Calculated properties

Q: What does PET-OMat-S (machine-learned potential) give for ordered In0.5Ga0.5Sb (P3m1)?
A: The elastic constant C44 is 17.79 GPa, the Poisson's ratio (Hill average) is 0.272, the Vickers hardness (empirical estimate) is 3.156 GPa, the longitudinal speed of sound in a polycrystal is 3.539 km/s, the transverse speed of sound in a polycrystal is 1.981 km/s and the elastic Debye temperature is 203.9 K.

Task: estimate the PBEsol result for a (10-10)-oriented film of Ag (thickness ≈ 7 Å, Al substituted for the outermost Ag) (remark: doubtful).
Answer: density of states within about 0.2 eV of the Fermi level 0.328 states/eV per atom

Q: What does PBEsol give for Ga substituting for Zn (site 4 of 5) in MgZn5O6 (P3m1) (1 in 15)?
A: The lattice constant a is 3.251 Å, the lattice constant c is 15.65 Å, the mean distance from the doped site to its 4 nearest neighbours is 1.890 Å and the change in volume per atom is 0.690 %.

Measurements on CaCu5 (P6/mmm) find a = 5.092, c = 4.086 Å (CaCu5 type, at 83.1 at.% Cu).
Q: What does r2SCAN give for CaCu5 (P6/mmm)?
A: The lattice constant a is 5.068 Å and the lattice constant c is 3.993 Å.